First-principles data

PBEsol gives NbMo₃ (Fm3̄m) a bulk modulus of 256 GPa.
GW (G0W0 from HSE06) predicts that RbSc₂Cl₇ (Cmmm) ((001) in-plane biaxial strain of +3%, no out-of-plane cell relaxation) has a calculated bandgap of 5.50 eV.
PBEsol gives MgRhCuZn (Pmmm) a bulk modulus of 134 GPa.
PET-OMAD-S (machine-learned potential) predicts that Mg₃BN₃ (P4/mmm) (uniaxial strain ∥ [001]: +2%) (remark: without LO-TO splitting) has a top zone-centre optical mode of 1721 cm^-1.
HSE06 gives LaNiAl3 (I-4m2) (on the lattice of LaNiGa3) a calculated bandgap of 0.00 eV.
PBEsol predicts that alpha-CdSO₄ (P = 8 GPa) (remark: without LO-TO splitting) has a top zone-centre optical mode of 1154 cm^-1.
PET-OMat-S (machine-learned potential) predicts that CaRu2P2 (I4/mmm) has a lowest q = 0 optical phonon frequency ν_opt (minus sign if imaginary) of 154.0 cm^-1.
PBEsol gives TaMoIr10 (C2/m) a formation energy of -0.31 eV/atom.